Calculated properties

Within r²SCAN, the (100) surface plane of tetragonal dicalcium magnesium disilicate (Ca2MgSi2O7) (space group P-42_1m, #113) (terminated by O over Ca) is found to have a perpendicular relaxation of the outermost oxygen atoms away from the slab's central plane of -0.25 Å. The (1-13) surface of Nb3S5 (space group P1) (ending in S (out of 5 S) over 5 Nb) was studied in r²SCAN, where its E_vac − EF equals 4.96 eV. The (011) surface plane of triclinic K2In2B2P4O16(OH)2 (space group P-1, #2) (terminated by O over K) was studied in r²SCAN, where its ESS − EV (filled surface states) equals 1.23 eV and its isotropic surface stress f (tensile positive) equals -0.2 N/m. The (100) surface plane of tetragonal HgCd4O5 (space group I4/m, #87) (terminated by CdO over CdO and CdO) was studied in r²SCAN, where its E_vac − EF equals 4.78 eV. Within HSE06, the (310) surface plane of monoclinic Sr2Cu(AsO4)2 (space group C2/m, #12) (terminated by 3 O over O, from the bulk band edges) is found to have a valence band maximum below the vacuum level of 8.16 eV. Within r2SCAN with HSE06 band edges, K on Ba's site in Ba2MgC6O6N6 (space group R-3) (remark: further charges may be stable) is found to have a ZPL of the conduction-band-to-defect transition (initial charge state 0) of 4.44 eV, a relaxation energy E_rel (electron capture, initial charge 0) of 0.97 eV, a mean phonon energy of the q → q − 1 electron-capture transition with q = 0 of 126 meV, a classical electron capture barrier for charge state 0 of 3.12 eV, a vertical emission energy for radiative electron capture by the 0 state of 3.47 eV and an emission FWHM at 300 K for electron capture in charge state 0 of 0.83 eV. Within r2SCAN+rVV10, the (001) surface plane of monoclinic Mg2Cd2TeSe3 (space group C2, #5) (terminated by half a plane of Te over Cd) is found to have a specific surface energy of 0.73 J/m^2. Within r²SCAN, the (211) surface plane of tetragonal LaPd2O4 (space group I4_1/a, #88) (terminated by Pd over O) is found to have an E_vac − EF of 4.41 eV. An Al interstitial defect in beta-silicon carbide (Δμ at the growth limit of lowest defect ΔHf) was studied in r2SCAN with HSE06 band edges (remark: further charges may be stable), where its ΔEf(q = +3) with the Fermi energy at the VBM equals 1.03 eV and its ΔEf(q = +2) with the Fermi energy at the VBM equals 2.72 eV. Within r²SCAN, the (112) surface plane of tetragonal Cu3MnS4 (space group I-42m, #121) (terminated by 0.5 S (out of 4 S) over Cu3Mn) is found to have an E_vac − EF of 5.69 eV. The (11-20) surface plane of rhombohedral Ca3RuO6 (space group R-3, #148) (terminated by half a plane of O over Ca, 2 O, Ca, 2 O, 2 Ru, 2 O, Ca, 2 O, Ca, 2 O and 2 Ca) was studied in r²SCAN, where its E_vac − EF equals 4.54 eV. N incorporated on the Se sublattice in orthorhombic Ba4SeS3 (space group Cmmm, #65) was studied in r2SCAN+rVV10 with HSE06 band edges, where its (+/0) CTL above the VBM equals 0.90 eV, its (+/0) CTL below the CBM equals 2.09 eV, its (0/-) CTL above the VBM equals 1.89 eV and its (0/-) CTL below the CBM equals 1.10 eV.